Ni1 Si1 Ta1 (space group #216) | GGA-PBEsol (remark: doubtful: two programs disagree under PBEsol) | room-temperature resistivity 61 uOhm cm
PH2F3 (space group Cmcm), at 1.5 GPa | RS-DDH | calculated minimum direct band gap 11.50 eV
Lu1 Pd1 Si1 (space group #194) | LAK | volume per atom 19 Å³/atom
Ac1 La1 S2 Se2 Tl2 (space group #10), under +0.75% shear between [010] and [100] | HSE06 | calculated electronic band gap 2.5 eV
Mg3 Se2 Te1 (space group #44) | SevenNet-0 (machine-learned potential) | lowest zone-center optical phonon frequency (negative if imaginary) 60.68 1/cm
Pt2 S2 Sn1 Te4 (space group #12) | r²SCAN+D3(BJ) | ΔE$_{f}$ -0.4 eV atom⁻¹
Ba1 Ga2 Mg1 Zn1 (space group #119), +2% [110] uniaxial strain, lateral dimensions fixed | PBEsol+D3(BJ) | near-Fermi-level density of states (DOS, window half-width ≈ 0.2 eV) 0.452 states/eV per atom | strain energy 2.428 meV/atom | uniaxial stress (tension positive) 1.754 GPa
Cd2OSe (space group P3m1), at 1 GPa | r²SCAN | lowest zone-center optical phonon frequency (negative if imaginary) 31.90 1/cm
Li3 O4 Rh1 (space group #65) | LAK (remark: not the ground state) | calculated electronic band gap 0.5 eV
CsCl-type cobalt monosilicide, +1% [001] uniaxial strain, lateral dimensions fixed | PBEsol+SOC | magnetic moment per atom 0.2 Bohr magnetons per atom
Ag1 Cd1 Ga1 Se3 (space group #8) | HSE06 | calculated minimum direct band gap 0.852 eV
Cd6 S4 Se1 Te1 (space group #156) | PET-OMat-S (machine-learned potential) | compression modulus 47 GPa
Co1 In3 Ni2 (space group #65), at the lattice parameters of Ni$_{2}$AuIn$_{3}$ | r²SCAN | mean NN distance 2.675 angstrom | average nearest-neighbor distance at the 10-coordinate Co site 2.718 angstrom
CdB2GeO6 (space group R-3) | LDA | compression modulus 176 GPa
Ge1 Hf1 S6 Zr1 (space group #156), at the lattice parameters of ZrTiGeS$_{6}$ | r²SCAN+rVV10 | mean NN distance 2.492 angstrom | average nearest-neighbor distance at the 6-coordinate Hf site 2.513 angstrom
hexagonal tantalum diboride | r²SCAN | unit cell dimension a 3.088 angstrom | lattice constant c 3.311 angstrom | density 12.30 g/cm³ | mean NN distance 1.999 angstrom | average distance between Ta and its 12 nearest neighbours 2.433 angstrom [experimental value: a = 3.09, c = 3.28 Å (C32), density 12.6 g/cm³ (AlB2 type, X-ray density)]
Hg1 S2 Te1 Zn2 (space group #44) | BEEF-vdW | near-Fermi-level density of states (DOS, window half-width ≈ 0.2 eV) 0.055 states/eV per atom
Cl1 Li1 Na2 O1 (space group #123) | r²SCAN | electron effective mass m* 0.42 m0
Ga4 Ti1 V2 (space group #139) | r²SCAN (remark: doubtful) | room-temperature resistivity 40 uOhm cm
ordered AlP$_{0.6}$As$_{0.4}$ (space group #5), at the lattice parameters of Ga$_{5}$P$_{3}$As$_{2}$ | r²SCAN (remark: without LO-TO splitting) | ω$_{max}$(Γ) 438 1/cm
Ag2 Cu1 Sc1 (space group #99) | GGA-PBEsol | volume per atom 17 Å³/atom
Mg1 N2 V1 (space group #166) | HSE06 | calculated electronic band gap 0.0 eV
Hf1 N1 Zr2 (space group #71) | r²SCAN | near-Fermi-level density of states (DOS, window half-width ≈ 0.2 eV) 0.470 states/eV per atom | average Fermi velocity 4.114 10⁵ m/s | intraband plasma frequency ω$_{p}$ (isotropic average) 3.735 eV | direction-averaged ρλ 16.86 10⁻¹⁶ Ω m²
Al2 Co3 Nb1 (space group #123), under 5 GPa | r²SCAN | relative volume change -2.267 %